Calculated properties

B2MnO6Zr (R-3, No. 148) by r2SCAN+U => largest sphere-integrated spin magnetisation 4.33 Bohr magnetons
CuF4Zn (Cmmm, No. 65) by r2SCAN+U => largest sphere-integrated spin magnetisation 0.82 Bohr magnetons
CaBiPuO6 (P-31c) by r2SCAN+U => largest sphere-integrated spin magnetisation 1.28 Bohr magnetons
Co3W (I4/mmm, No. 139) by r²SCAN => largest sphere-integrated spin magnetisation 1.30 Bohr magnetons
Pt3Ti2Zn (C2/m, No. 12) by r²SCAN => largest sphere-integrated spin magnetisation 0.75 Bohr magnetons
AgFeLa2N (P4/mmm, No. 123) by r²SCAN => largest sphere-integrated spin magnetisation 2.20 Bohr magnetons
CsMnPaSe4 (P21/m, No. 11) by r2SCAN+rVV10 => largest sphere-integrated spin magnetisation 3.98 Bohr magnetons
AlFe3Ge (R-3m, No. 166) by r²SCAN => largest sphere-integrated spin magnetisation 2.42 Bohr magnetons, E(best non-AM order) − E(best AM order) -306 meV per magnetic atom
AsCu2O5 (Cmcm, No. 63) by r²SCAN => largest sphere-integrated spin magnetisation 0.77 Bohr magnetons, E(best non-AM order) − E(best AM order) -41 meV per magnetic atom
AgBiF6Ni (P-31c, No. 163) by r2SCAN+U => largest sphere-integrated spin magnetisation 1.75 Bohr magnetons
LaScY6 (P4/mmm, No. 123) by r²SCAN => largest sphere-integrated spin magnetisation 0.81 Bohr magnetons
Co2Hf3Sc2 (C2/m, No. 12) by r²SCAN => largest sphere-integrated spin magnetisation 0.97 Bohr magnetons
Ti4TaIn (C2/m) by r²SCAN => largest sphere-integrated spin magnetisation 0.66 Bohr magnetons
Ir3Ti2Zr3 (P63/mcm, No. 193) by r²SCAN => largest sphere-integrated spin magnetisation 0.24 Bohr magnetons
Y3FeGe3 (C2/m) by r²SCAN => largest sphere-integrated spin magnetisation 2.59 Bohr magnetons
Br5InMnPb (C2/c, No. 15) by r2SCAN+U+rVV10 => largest sphere-integrated spin magnetisation 4.43 Bohr magnetons